Computed values

Within DFT (LDA), Hf1 O9 Pb3 Ti2 (Pmm2, no. 25) is found to have a computed smallest direct gap of 2.137 eV. I6 Pb2 Sn1 (P-3m1, no. 164) (biaxially strained by +3% in the (0001) plane, cell otherwise fixed) was studied in HSE06@PBE, where its computed smallest direct gap equals 2.617 eV. Ge2 Hf1 O8 Zr1 (I-4, no. 82) was studied in HSE06@PBE, where its computed smallest direct gap equals 5.925 eV. Within DFT-PBE, Fe2 Hf1 O6 Zn1 (R3, no. 146) (shear strain of +0.75% between the [0001] and [11-20] directions) is found to have a computed smallest direct gap of 0.821 eV. Ba1 Ca1 O6 Ti2 (P4/mmm, no. 123) (uniaxial strain ∥ [110]: -0.5%) was studied in B3LYP, where its computed smallest direct gap equals 3.818 eV. Al1 Ga1 In1 N3 (P3m1, no. 156) (at 6 GPa) was studied in DFT-PBE, where its computed smallest direct gap equals 0.910 eV. rocksalt CdS was studied in DFT-PBEsol (remark: doubtful: the gap is so narrow that the bands may be crossed or inverted), where its computed smallest direct gap equals 1.909 eV. Measurements on CdS (P63mc) find a band gap of 2.4 eV (bulk). Within DFT (LDA), Au1 Ga1 Ge1 Se4 (I-4, no. 82) is found to have a computed smallest direct gap of 0.416 eV.